Diffusion of interstitial magnesium in hexagonal TiB2 in P6/mmm, no. 191 was studied in PBEsol on r²SCAN geometries (remark: not checked against measurements; may not be converged with the cell's size), where its solution energy at the highest saddle (against bulk Mg) equals 12.39 eV.

Diffusion of interstitial lithium in hexagonal Zr in P6_3/mmc, no. 194 was studied in optB86b-vdW on r²SCAN geometries (remark: not checked against measurements), where its solution energy at the highest saddle (against bulk Li) equals 2.50 eV.

Within optB86b-vdW on r²SCAN geometries, diffusion of interstitial manganese in cubic W in Pm-3n, no. 223 (remark: not checked against measurements) is found to have a solution energy at the highest saddle (against bulk Mn) of 5.48 eV.

Cd migration by the interstitial mechanism in ZrB2 in P6/mmm was studied in PBEsol on r²SCAN geometries (remark: not checked against measurements; may not be converged with the cell's size; a lower path may be missing), where its solution energy at the highest saddle (against bulk Cd) equals 15.44 eV.